Calculated properties

Within r²SCAN+SOC, TaVGa (Imma, No. 74) is found to have a volume of 15.1 Å³/atom.
Within DFT-r2SCAN, Ru substituting for Rh in Mg5RhAg (P4/mmm) (1 in 4) is found to have a density of states within about 0.4 eV of the Fermi level of 0.380 states/eV per atom.
Mg2YAs2(11-20) surface (P-3m1, No. 164) (10.7 Å film) was studied in HSEsol, where its work function equals 3.34 eV.
Lu3Pd4 (R-3, No. 148) was studied in DFT-HSE06, where its density of states within about 0.4 eV of the Fermi level equals 0.371 states/eV per atom.
ordered In0.5Al0.5Se (Pmn2_1, No. 31) was studied in DFT-PBEsol, where its mean electron mass equals 0.21 m_e.
ordered Hf0.5Zr1.5N(010) surface (Amm2, No. 38) (3.8 Å film) was studied in DFT-PBEsol, where its density of states within about 0.2 eV of the Fermi level equals 0.825 states/eV per atom.
Cd2Si2SbAs3 (C2) was studied in DFT-PBEsol, where its hole mass (harmonic mean over directions) equals 0.071 m_e, its shear modulus (Hill average) equals 29.46 GPa, its Young's modulus (Hill average) equals 76.37 GPa, its highest zone-centre vibration of the computed cell equals 371.1 cm⁻¹, its energy of mixing from CdSiAs2 and CdSiSb2 in the I-42d structure equals 13.20 meV/atom and its Poisson's ratio (Hill average) equals 0.296.
The v_Zr^{0} defect (site 2 of 2) in Zr3V2C5 (C2/m, No. 12) (30-atom cell) was studied in EV93, where its density of states within about 0.4 eV of the Fermi level equals 0.297 states/eV per atom.